Computed values

compound; symmetry; theory; result
RhLi5O4; P2/m, monoclinic; r2SCAN; "electron occupation of the 4d subshell per rhodium atom 7.4; DOS-weighted average of E − E_VBM over occupied Rh 4d states -2.55 eV; electron occupation of the 2p subshell per oxygen atom 5.3; DOS-weighted average of E − E_VBM over occupied O 2p states -3.53 eV"
AuCu3-type Ga3Lu; -; r2SCAN; d_NN(Lu–Ga) 2.94 angstrom